DFT results

Formula	Case	Method	Remark	Change in adsorption energy from the clean surface (positive if weaker) [eV]
N2H4/Ir(111) with 3.1 acac nm⁻² preadsorbed	1.61 nm² cell, acac: acetylacetonate	rev-vdW-DF2	this method missed its lab check on clean surfaces; the layer rearranges into a higher form than its reference, and a lower one may exist; the layer has a lower arrangement that the search missed; the search may have missed a lower arrangement of the layer; the clean surface's cell may differ in width	0.12
HCOOH on Ru(0001) precovered with 1.3 ethylbenzene molecules per nm²	1.59 nm² cell, PhEt: ethylbenzene	optB88-vdW//rev-vdW-DF2	the same calculation in rev-vdW-DF2 missed its lab check on clean surfaces; the clean surface's cell may differ in width	0.08
atomic H adsorbed on Mo(110) precovered with 1.7 (CH3)3CN per nm²	1.75 nm² cell	r²SCAN+rVV10//rev-vdW-DF2	the same calculation in rev-vdW-DF2 missed its lab check on clean surfaces; the clean surface's cell may differ in width	-0.06
Al(CH3)2Cl adsorbed on Al-terminated θ-CuAl2(001) precovered with 6.8 CH3 per nm²	1.46 nm² cell	optB88-vdW//rev-vdW-DF2	the same calculation in rev-vdW-DF2 missed its lab check on clean surfaces; the surface itself rearranges; it binds differently on the clean surface	0.70
Rh(CH2CHCH)(CO)2* on O-precovered Rh(111), 9.9 O nm⁻²	1.01 nm² cell	rev-vdW-DF2	this method missed its lab check on clean surfaces; the layer rearranges into a higher form than its reference, and a lower one may exist; the search may have missed a lower arrangement of the layer; it binds differently on the clean surface	2.51
Si2H6 adsorbed on the N(CH3)2-precovered, Si-terminated C54-TiSi2(111) surface (3.7 N(CH3)2/nm²)	1.36 nm² cell	RPBE//rev-vdW-DF2	the same calculation in rev-vdW-DF2 missed its lab check on clean surfaces; an adsorbed state may be short-lived; it may split as it lands; it binds differently on the clean surface	-0.02
SiH3 on Ni/Si-terminated NiSi(111) with preadsorbed Cp (1.9 nm⁻²)	1.54 nm² cell	r²SCAN+rVV10//rev-vdW-DF2	the same calculation in rev-vdW-DF2 missed its lab check on clean surfaces; the clean surface's cell may differ in width	0.00
adsorbed SiCl3 on tetragonal MoSi2(112) (Si termination, 12.1 O/nm² preadsorbed)	1.24 nm² cell	RPBE//rev-vdW-DF2	the same calculation in rev-vdW-DF2 missed its lab check on clean surfaces; the surface itself rearranges; the layer rearranges into a lower form than its reference; an adsorbed state may be short-lived; may include a further rebuilding of the surface	0.86